{"formula": "In2O3 (Ia-3) with Nb on 1.56% of the In sites (4.8×10²⁰ cm⁻³)", "case": "periodic array of neutral dopants, site beside 6 O, at the undoped r2SCAN lattice, site symmetry 2", "xc": "DFT-r2SCAN", "remark": "not checked against measurements", "average Nb nearest-neighbor distance [angstrom]": 2.022, "shortest distance from Nb to an atom in its first coordination shell [angstrom]": 1.945, "largest first-shell Nb–neighbor separation [angstrom]": 2.161, "off-site displacement of the niobium atom [angstrom]": 0.04, "average nearest-neighbor distance of the replaced atom in the undoped crystal [angstrom]": 2.189, "average relative lattice constant change expected on relaxing the supercell [%]": 0.120}
{"formula": "gaseous YH(NEtMe)2", "case": "name: bis(ethylmethylamido)hydridoyttrium", "xc": "binary-encounter-Bethe (BEB) theory on G0W0 levels//ωB97X-D3(BJ)", "remark": "not checked against measurements", "⟨σ_ion v⟩ for Maxwellian electrons at kT_e = 2 eV [m³/s]": 1.5e-15, "⟨σ_ion v⟩ for Maxwellian electrons at kT_e = 3 eV [m³/s]": 9e-15, "⟨σ_ion v⟩ for Maxwellian electrons at kT_e = 5 eV [m³/s]": 4.9e-14, "⟨σ_ion v⟩ for Maxwellian electrons at kT_e = 10 eV [m³/s]": 2.2e-13}
{"formula": "Ta", "sg": "Im-3m", "case": "Ge_Ta-V_Ta associate, ground-state configuration along the migration path", "xc": "RPBE", "remark": "the same calculation in PBEsol missed its lab check", "V_rel [Å³]": -11.7}
{"formula": "NH₂/H-terminated AlN(10-10), with one NH₂ per surface Al and one H per surface N", "case": "reaction N-AlMe(OiPr)* + NH3 + NH3 → N-Al(NH2)(OiPr)* + CH4 + NH3 (co-reactant's ligand exchange; following N-H* + AlMe2(OiPr) → N-AlMe(OiPr)* + CH4; the grafted Al is bonded to one N and one NH2 of the surface), surface cell area 0.93 nm²", "xc": "rev-vdW-DF2//r²SCAN+rVV10", "remark": "r2SCAN+rVV10 missed its lab check on barriers; a higher saddle may lie on the way; the saddle covers only a later part of the step; the saddle covers only part of the step", "energy barrier of the reverse surface reaction, from adsorbed products [eV]": 2.31}
{"formula": "gas-phase dissociation SbCl3(NMe3)⁺ (in loosely held pieces) → SbCl2(NMe3)⁺ + Cl", "xc": "ωB97M-V//ωB97X-D3(BJ)", "remark": "not checked against measurements", "ΔE_diss(0 K) [eV]": 1.70}
{"formula": "Ru₂Al₃", "sg": "I4/mmm", "case": "Arᵢ center, energetically preferred site, Ar surrounded by 2 Al and 4 Ru, off-site Al host atoms, with respect to gas-phase Ar", "xc": "RPBE on rescaled r²SCAN geometries", "remark": "not checked against measurements; the small cell strains the interstitial, raising its energy", "solution energy E_sol excluding zero-point energy [eV]": 11.07, "solution energy including r2SCAN zero-point energy [eV]": 11.12}
{"formula": "V2N", "sg": "P-31m", "case": "C trapped at a vacancy of V, C next to 6 V, host N displaced off the lattice sites", "xc": "RPBE on rescaled r²SCAN geometries", "remark": "not checked against measurements; the lowest interstitial has a host atom off its site, which may take a high barrier to reach; in the undisturbed crystal it would dissolve less, bind to vacancies more strongly and perhaps move faster; a site further from the vacancy may bind it more", "vacancy trapping energy of interstitial carbon neglecting zero-point energy (positive when trapping is favorable) [eV]": 0.02, "E_b(C–vacancy) for interstitial C (positive = bound, incl. r²SCAN ZPE) [eV]": 0.02}
{"formula": "amorphous In-Ga-Zn-O (In:Ga:Zn = 2:1:1)", "case": "H atom (of a hydroxyl; nearest O at 0.966 and 2.12 Å; its O has In at 2.12 Å (which has 6 O), In at 2.12 Å (6 O)) at interstitial H (charge +1; as a hydroxyl; nearest metals In at 2.5 Å, In at 2.5 Å, Ga at 2.5 Å, Ga at 2.5 Å and In at 2.9 Å)", "xc": "HSE06 on r²SCAN geometries", "remark": "such values missed their lab check, which had only other elements; a learned potential made the glass", "²H quadrupole coupling constant C_Q [MHz]": 0.297, "electric-field-gradient (EFG) asymmetry η": 0.03}
{"formula": "metathesis reaction RuF₅ + BCl₃ → RuClF₄ + BCl₂F in the gas phase", "xc": "PW6B95-D3(BJ)//ωB97X-D3(BJ)", "remark": "not checked against measurements", "enthalpy change from reactants to products at 298 K [kJ/mol]": -127.8}
{"formula": "an interstitial O2 molecule in amorphous In-Ga oxide (In:Ga = 3:1)", "case": "at a site beside a void where it rests at charge 0 as a triplet O2 molecule, with O bonded to no metal, and O bonded to no metal, Fermi level at the conduction band minimum, against O2 gas", "xc": "HISS", "remark": "a learned potential made the glass; not checked against measurements, and a related check on crystals missed; without dispersion; one site in one model", "E^f (q = 0) [eV]": 1.51, "E^f (q = -1) [eV]": 0.57, "E^f (q = -2) [eV]": -0.03}
{"formula": "near-interface O vacancy in a-Al₂O₃/β-Ga₂O₃(-201)", "case": "1.1 Å from interface 1 on the β-Ga₂O₃ side, 3-fold Ga-coordinated site", "xc": "DFT-HSE06", "remark": "one site in one model", "integrated spin density in charge state 0 [μB]": 0.00, "minimum gallium–gallium separation across the vacancy in the 0 charge state [angstrom]": 2.54}
{"formula": "Si", "case": "Nᵢ-Oᵢ associate, μ_tot(q = 0) = 1 μB, μ_tot(q = -1) = 0 μB", "xc": "DFT-r2SCAN", "remark": "one charge is never the lowest (negative U)", "generalised configuration coordinate offset ΔQ between the 0 and -1 charge states [amu^½ Å]": 2.15, "max. atomic displacement, 0/-1 [angstrom]": 0.28}
{"formula": "bare Pt(111)", "case": "Co atom (in C11H10Co2O5; bonded to 4 C, and to Pt of the surface) of the adsorbed product of the step CCTBA → CO* + C11H10Co2O5* (CCTBA dissociates at its Co-C bond), coverage 0.94 per nm²", "xc": "r²SCAN ΔSCF on r²SCAN+rVV10 geometries", "remark": "not checked against measurements; the program warned about the relaxation's electronic state; the product may have lower forms; less sure for a transition metal in a compound", "core-level Co 2p3/2 binding-energy shift (relative to Co bonded to 5 C and Co in gaseous CCTBA, after adding the adsorbate-free surface's work function) [eV]": -1.95, "initial-state part of the Co 2p3/2 shift (relative to Co bonded to 5 C and Co in gaseous CCTBA, after adding the adsorbate-free surface's work function) [eV]": 0.34, "final-state (screening) part of the Co 2p3/2 shift (relative to Co bonded to 5 C and Co in gaseous CCTBA, after adding the adsorbate-free surface's work function) [eV]": -2.29}
{"formula": "GaAs(110) surface with every topmost Ga capped by one OH and every topmost As by one H", "case": "Ti atom (in Cl3Ti; bonded to 3 Cl, and to O of the surface) of the adsorbed product of the step O-H* + TiCl4 → O-TiCl3* + HCl, adsorption density 0.74 nm⁻²", "xc": "HSE06 ΔSCF on r²SCAN+rVV10 geometries", "remark": "not checked against measurements; the surface is metastable, as it has a lower form; the product may have lower forms; less sure, as electrons probably drifted into a level that the hole pulls down; less sure for a transition metal in a compound", "Ti 2p3/2 CLS relative to Ti coordinated to 4 Cl in an isolated TiCl₄ molecule [eV]": -2.69}
{"formula": "restructured variant of non-crystalline Si₃N₄ carrying both NH and F", "case": "one impact of a neutral 25 eV Br atom, incident along the surface normal, on a trajectory passing 1.77 Å from the H atom 0.7 Å above the top and 1.30 Å from the N atom at the top, substrate at 0 K", "xc": "r²SCAN molecular dynamics", "remark": "one trajectory, not a mean; a learned potential made the glass", "final E_k(remaining atoms) at t = 500 fs [eV]": 5.23, "potential energy change at the end of the simulation (500 fs) [eV]": 4.84, "energy dissipated by the damping representing the surrounding solid by the end of the 500 fs run [eV]": 15.28}
{"formula": "fluorine-passivated β-Ga₂O₃(010) with 11.6 fluorine atoms per nm²", "case": "ligand transfer F* + AlH(CH3)2 → H* + AlF(CH3)2, which hands H to a top Ga atom (originally bonded to 3 F and 2 O), surface unit cell of 1.37 nm²", "xc": "rev-vdW-DF2//r²SCAN+rVV10", "remark": "not checked against measurements; the surface is metastable, as it has a lower form", "energy of the most stable bound state found, relative to the separated reactants [eV]": -3.11, "energy change from the most tightly bound state found to the separated products [eV]": 1.82}
{"formula": "MoN", "sg": "Pnma", "case": "Hf_Mo center", "xc": "optB86b-vdW on r²SCAN geometries", "remark": "not checked against measurements; the perfect host can distort, which makes this less sure", "heat of solution of hafnium (references: bulk Hf and bulk Mo) [eV]": -2.03}
{"formula": "reaction intermediate of Co(CH₂CHCH₂)(CO)₃ + AlI₃ → CoI(CO)₃ + Al(CH₂CHCH₂)I₂ (ligand exchange, gas phase)", "case": "spin multiplicity 1, containing both the breaking and the forming bonds", "xc": "ωB97X-V", "length of the Co–C bond that is cleaved in the reaction [angstrom]": 2.12, "bond order (Mayer) of the Co–C bond broken on going from reactants to products": 1.10, "length of the Al–I bond that is cleaved in the reaction [angstrom]": 2.69, "bond order (Mayer) of the Al–I bond broken on going from reactants to products": 0.63, "r(Co–I) for the bond made in the reaction [angstrom]": 2.61, "Co-I MBO (bond formed on reaction)": 0.62}
{"formula": "gas-phase reaction of Ir(hfac)(CO) with CH₄ to give IrH(hfac)(CH₃)(CO)", "case": "hfac: hexafluoroacetylacetonate", "xc": "ωB97X-D3(BJ)", "q(Ir) (Hirshfeld, reactant 1) [e]": 0.16, "reacting C-H bond distance in reactant 2 [angstrom]": 1.10, "MBO of the reacting C–H bond in reactant 2": 1.00, "C Hirshfeld charge (reactant 2) [e]": -0.17}
{"formula": "CrF₃(01-12) surface at its five-coordinated site", "case": "reaction Cr* + F* + Hacac(g) → Cr(acac)* + HF(g) at a top Cr atom (originally bonded to 5 F), surface unit cell of 1.27 nm²", "xc": "RPBE//r²SCAN+rVV10", "remark": "not checked against measurements", "energy change on ligand uptake [eV]": -0.05}
{"formula": "bare bixbyite In2O3(111)", "case": "O atom (bonded to H and C, and to In of the surface; donating an H bond to O) of intact adsorbed iPrOH, coverage 0.56 per nm²", "xc": "HSE06 ΔSCF on r²SCAN+rVV10 geometries", "remark": "not checked against measurements", "ΔE_B O 1s vs. gas-phase iPrOH O bonded to H and C [eV]": -0.60}
{"formula": "amorphous indium tin zinc oxide (In:Sn:Zn = 3:1:2 in atomic ratio) with interstitial hydrogen", "case": "E_F = E_CBM, μ = ½E(H₂)", "xc": "HSE06 (relaxed in HSE06)", "remark": "a learned potential made the glass; not checked against measurements", "σ(E_f) at the most stable site across samples, q = +1 [eV]": 0.10, "std. dev. over samples of E_form at the lowest-energy site (charge -1, hydride sites only at charge -1) [eV]": 0.10}
{"formula": "gas-phase dissociative electron attachment e⁻ + CrO2H(NMe2) → CrO2H⁻ + NMe2", "xc": "B2GP-PLYP-D3(BJ)//ωB97X-D3(BJ)", "remark": "not checked against measurements; the double hybrid and the other functionals disagree", "thermodynamic threshold energy at 0 K [eV]": 1.82}
{"formula": "an O vacancy near the interface of amorphous La2O3 on amorphous SiO2", "case": "0.5 Å into the amorphous La2O3 from interface 1, at a site bonded to 2 La + 1 Si, Fermi level at the VBM of amorphous La2O3, against O2 molecules", "xc": "HISS", "remark": "one site in one model; not checked against measurements", "defect formation energy E_f for q = 0 [eV]": 5.87}
{"formula": "NiSi2", "case": "large monolayer island on the (111) surface, fluorite structure, unreconstructed, Wulff shape at 0 K from the A step (close-packed, with a square microfacet), the B step (close-packed, with a triangular microfacet) and the open step along [11-2]", "xc": "RPBE on rescaled PBEsol geometries", "remark": "the same calculation in r2SCAN+rVV10 missed its lab check; not converged with the slab's thickness or the k-mesh", "ratio of maximum to minimum island width": 1.15, "A-step share of the island perimeter [%]": 0.0, "total B-step length normalized to the island perimeter [%]": 100, "open [11-2] step share of the island perimeter [%]": 0.0}
{"formula": "gaseous SiH3OO", "case": "name: silylperoxyl radical", "xc": "binary-encounter-Bethe (BEB) theory on G0W0 levels//ωB97X-D3(BJ)", "remark": "not checked against measurements", "total cross section for ionization by electron impact at 12 eV [Å²]": 0.0630, "total cross section for ionization by electron impact at 15 eV [Å²]": 0.573, "total cross section for ionization by electron impact at 20 eV [Å²]": 2.03, "total cross section for ionization by electron impact at 30 eV [Å²]": 4.41, "total cross section for ionization by electron impact at 50 eV [Å²]": 6.47, "total cross section for ionization by electron impact at 70 eV [Å²]": 7.03}
{"formula": "ordered Hf₀.₅Zr₀.₅O₂", "sg": "Pc", "case": "Cr_Hf center, polar orthorhombic phase, Hf and Zr in alternate (001) planes, charge -2, spin 2, about C1 symmetry, nucleus: O with 1 Hf at 2.01 Å, 1 Cr at 2.09 Å and 1 Zr at 2.11 Å, 2.09 Å from the atom with the most spin", "xc": "r²SCAN on HSE06 geometries", "¹⁷O quadrupole coupling constant [MHz]": 1.68, "Voronoi atomic spin population ρ [electrons]": 0.021}
{"formula": "the reactant complex of the gas-phase ligand exchange WH3(O)Cl + BH3 → WH4(O) + BH2Cl", "case": "singlet", "xc": "PBE0-D3(BJ)//ωB97X-D3(BJ) (ωB97X-V for some structures)", "remark": "not checked against measurements", "enthalpy at 298 K with respect to the infinitely separated reactants [kJ/mol]": -144.9}
{"formula": "V₂AlC", "sg": "P6₃/mmc", "case": "Ca_V center", "xc": "optB86b-vdW on r²SCAN geometries", "remark": "not checked against measurements", "heat of solution of calcium (references: bulk Ca and bulk V) [eV]": 3.24}
{"formula": "gas-phase protolysis SiCl(CH3)3 + CH3C(O)OH → Si(CH3)3(OC(CH3)(O)) + HCl", "xc": "ωB97M-V//ωB97X-D3(BJ)", "enthalpy change from reactants to products at 298 K [kJ/mol]": 5.2, "ΔG of reaction at 100 °C and 1 bar [kJ/mol]": 13.0, "ΔG of reaction at 200 °C and 1 bar [kJ/mol]": 15.4, "ΔG of reaction at 300 °C and 1 bar [kJ/mol]": 17.8, "ΔG of reaction at 400 °C and 1 bar [kJ/mol]": 20.2}
{"formula": "gaseous MoO2(OiPr)", "case": "name: isopropoxodioxomolybdenum", "xc": "binary-encounter-Bethe (BEB) theory on G0W0 levels//ωB97X-D3(BJ)", "remark": "not checked against measurements", "⟨σ_ion v⟩ for Maxwellian electrons at kT_e = 2 eV [m³/s]": 3e-16, "⟨σ_ion v⟩ for Maxwellian electrons at kT_e = 3 eV [m³/s]": 2.7e-15, "⟨σ_ion v⟩ for Maxwellian electrons at kT_e = 5 eV [m³/s]": 2e-14, "⟨σ_ion v⟩ for Maxwellian electrons at kT_e = 10 eV [m³/s]": 1.1e-13}
{"formula": "amorphous In-Ga oxide (In:Ga = 1:5)", "case": "O atom (neighbours Ga at 1.78 Å (which has 5 O), Ga at 1.78 Å (4 O); 3.88 Å from the defect) at an O vacancy (charge 0; the missing O was bonded to 2 In and 2 Ga; nearest metals Ga at 1.0 Å, Ga at 2.2 Å, In at 2.2 Å, In at 2.8 Å and Ga at 3.2 Å), 1 eV broadening, energy scale calibrated to ZnO's measured peak", "xc": "r²SCAN with a full core hole", "remark": "such values missed their lab check; a learned potential made the glass", "O K-edge onset energy (σ = 0.25 Mb) [eV]": 531.66, "spectral centroid E_c of the oxygen K-edge absorption in the range 528 to 548 eV [eV]": 538.48, "O K-edge XANES peak energy (peak 1 of 3) [eV]": 533.4, "E_peak (O K-edge XAS, 2nd of 3 peaks) [eV]": 537.7, "oxygen K-edge NEXAFS peak position (3rd peak out of 3) [eV]": 544.7}